When Y₆Pd₂LiAg₃ (space group No. 107) is calculated with DFT (r2SCAN), the minimum optical phonon frequency ω_min at the Γ point (imaginary modes negative) is 42.00 cm-1.